Calculated properties

| Formula | Space group | System | Method | Remark | Result | measured |
|---|---|---|---|---|---|---|
| ordered Nb0.5Ta0.5Al3 | C2/m | (001) plane strained biaxially by +1% | r2SCAN+rVV10 | - | density of states within about 0.2 eV of the Fermi energy 0.125 states/eV per atom | - |
| Heusler MnCo2Si | Fm-3m | - | PBEsol | - | density of states within about 0.2 eV of the Fermi energy 0.308 states/eV per atom; mean Fermi velocity ⟨vF⟩ 5.059 10⁵ m/s; degree of spin polarisation around EF 97.77 %; largest single-site spin moment (m_max) 2.852 μ_B | ordered moment = 3.6 μB (L21, for Mn) |
| tungsten molybdenum nitride (W2MoN3) | P-6m2 | - | LAK | - | density of states within about 0.2 eV of the Fermi energy 0.538 states/eV per atom | - |
| Zr4Mo2BN | P-3m1 | - | PBEsol | - | density of states within about 0.2 eV of the Fermi energy 0.866 states/eV per atom | - |
| 6R-CaSi2 | R-3m | - | PBE | - | density of states within about 0.2 eV of the Fermi energy 0.171 states/eV per atom | - |
| SbTaP2I2 | P-6m2 | at a pressure of 1 GPa | LDA | - | density of states within about 0.2 eV of the Fermi energy 0.410 states/eV per atom | - |
| manganese aluminum niobium sulfide (Mn2AlNbS6) | R3 | - | LAK | - | density of states within about 0.2 eV of the Fermi energy 0.549 states/eV per atom; degree of spin polarisation around EF 44.55 %; largest single-site spin moment (m_max) 4.197 μ_B | - |
| orthorhombic CrB | - | (001) plane strained biaxially by -1.6% | PBEsol | - | density of states within about 0.2 eV of the Fermi energy 0.648 states/eV per atom; mean Fermi velocity ⟨vF⟩ 3.494 10⁵ m/s; energy relative to the unstrained structure 9.313 meV/atom; average in-plane stress (σxx + σyy)/2 (tensile > 0) -11.63 GPa | - |
| iridium platinum nickel silicide (IrPt2NiSi4) | Pm | (001) plane strained biaxially by -3% | PBEsol | - | density of states within about 0.2 eV of the Fermi energy 0.254 states/eV per atom; energy relative to the unstrained structure 28.61 meV/atom; average in-plane stress (σxx + σyy)/2 (tensile > 0) -11.25 GPa | - |
| ordered Hf0.25Ti0.75Si | Pm | - | LDA | - | density of states within about 0.2 eV of the Fermi energy 0.284 states/eV per atom | - |
| GeGa2Se2Te2 | I-4m2 | - | PBEsol | - | density of states within about 0.2 eV of the Fermi energy 0.377 states/eV per atom | - |
| SnS | P-6m2 | - | PBEsol | - | density of states within about 0.2 eV of the Fermi energy 0.258 states/eV per atom; mean Fermi velocity ⟨vF⟩ 7.168 10⁵ m/s | - |
| face-centered cubic Ru | - | - | PBEsol | - | density of states within about 0.2 eV of the Fermi energy 1.054 states/eV per atom; mean Fermi velocity ⟨vF⟩ 6.933 10⁵ m/s; Hill-averaged shear modulus GH 200.7 GPa; Hill Young's modulus EH 502.8 GPa; Poisson's ratio (Voigt–Reuss–Hill average) 0.253; aggregate compressional wave velocity VP 6.949 km s⁻¹ | Ru (P63/mmc): shear modulus = 176 GPa, Young's modulus = 411.88 GPa, longitudinal speed of sound = 6728 m/s (polycrystal, 293 K); Ru (hcp, P63/mmc): Poisson's ratio = 0.25 |
| intermetallic CoAl | Pmm2 | initial symmetry Pmm2 | PBEsol | - | density of states within about 0.2 eV of the Fermi energy 0.797 states/eV per atom; degree of spin polarisation around EF -43.67 %; largest single-site spin moment (m_max) 1.268 μ_B | - |
| ordered Ti0.5Hf0.5Si | Pmm2 | using the TiTaSi2 cell parameters | PBE | - | density of states within about 0.2 eV of the Fermi energy 0.543 states/eV per atom; mean Fermi velocity ⟨vF⟩ 4.172 10⁵ m/s | - |
| TaNb3As2Sb2 | Cm | - | r2SCAN+rVV10 | - | density of states within about 0.2 eV of the Fermi energy 0.226 states/eV per atom | - |
| Au2AgSn | Amm2 | - | optB86b-vdW | - | density of states within about 0.2 eV of the Fermi energy 0.291 states/eV per atom | - |
| CaYPS | P4/mmm | -2.4% biaxial strain in the (100) plane | LDA | - | density of states within about 0.2 eV of the Fermi energy 0.043 states/eV per atom | - |
| TaGeSi | P3_212 | (11-20) plane strained biaxially by +2% | PBE | - | density of states within about 0.2 eV of the Fermi energy 0.402 states/eV per atom; energy relative to the unstrained structure 14.97 meV/atom; average in-plane stress (σxx + σyy)/2 (tensile > 0) 7.358 GPa | - |
| platinum palladium germanide (PtPd3Ge4) | Pm | -3% biaxial strain parallel to (001), zero out-of-plane strain | MS2 | - | density of states within about 0.2 eV of the Fermi energy 0.277 states/eV per atom | - |
| intermetallic NbCo2 | P6_422 | at a pressure of 4.5 GPa | optB88-vdW | - | density of states within about 0.2 eV of the Fermi energy 1.236 states/eV per atom; degree of spin polarisation around EF -28.20 %; largest single-site spin moment (m_max) 0.189 μ_B | - |
| intermetallic PtPd2 | P-3m1 | using the PtNi2 cell parameters | PBEsol | - | density of states within about 0.2 eV of the Fermi energy 1.411 states/eV per atom; mean Fermi velocity ⟨vF⟩ 4.067 10⁵ m/s | - |
| titanium platinum cobalt silicide (TiPt2CoSi4) | Pm | [010] axis strained uniaxially by -0.75% | r2SCAN | - | density of states within about 0.2 eV of the Fermi energy 0.314 states/eV per atom | - |
| BiTaSe4 | P-6m2 | - | PBE+D3(BJ) | - | density of states within about 0.2 eV of the Fermi energy 0.738 states/eV per atom | - |
| ordered NbS1.5Se0.5 | P3m1 | at a pressure of 1.5 GPa | r2SCAN+D3(BJ) | - | density of states within about 0.2 eV of the Fermi energy 0.856 states/eV per atom | - |
| cesium gold fluoride (Cs2AuF4) | I4/mmm | +2.4% biaxial strain parallel to (001), zero out-of-plane strain | PBEsol | - | density of states within about 0.2 eV of the Fermi energy 0.325 states/eV per atom; energy relative to the unstrained structure 3.025 meV/atom; average in-plane stress (σxx + σyy)/2 (tensile > 0) 1.372 GPa | - |
| hafnium chromium nitride (Hf3CrN4) | Pm-3m | - | r2SCAN | - | density of states within about 0.2 eV of the Fermi energy 0.257 states/eV per atom; degree of spin polarisation around EF 17.40 %; Hill-averaged shear modulus GH 178.7 GPa; Hill Young's modulus EH 439.0 GPa; C11 571.7 GPa; C12 118.8 GPa | - |
| GeSi3C3Sn | P3m1 | [11-20] axis strained uniaxially by -1.6% | LDA | - | density of states within about 0.2 eV of the Fermi energy 0.139 states/eV per atom | - |
| hexagonal Ni2In | P63/mmc | at 4.5 GPa | PBEsol | doubtful: the average over energy may be far from the value at the Fermi level itself, and can even change the other way | density of states within about 0.2 eV of the Fermi energy 0.657 states/eV per atom | - |
| WSiC2 | P63mc | -2% biaxial strain in the (0001) plane | r2SCAN | - | density of states within about 0.2 eV of the Fermi energy 0.383 states/eV per atom | - |
| intermetallic NbTa5IrPt | Pmm2 | (100) plane strained biaxially by -1% | LAK | - | density of states within about 0.2 eV of the Fermi energy 0.670 states/eV per atom | - |
| Bi2RuAlO6 | Fm-3m | at 2 GPa | PBEsol | - | density of states within about 0.2 eV of the Fermi energy 0.435 states/eV per atom; degree of spin polarisation around EF -16.50 % | - |